Within HSE06 on r²SCAN geometries, a Zn atom (bonded to 4 O at 1.88 to 2.16 Å) in amorphous InGaZnO4 (cooled at 270 K/ps) (defect-free, quenched sample 6) (remark: such values missed their lab check; a learned potential made the glass) is found to have a ⁶⁷Zn NMR quadrupolar coupling parameter C_Q of 36.3 MHz.